r2SCAN+rVV10 gives CrHgF6 [R-3] a formation enthalpy of -2.34 eV atom⁻¹.
PBEsol gives Al3Nb2Hf2 [P6/mmm] a formation enthalpy of -0.22 eV atom⁻¹.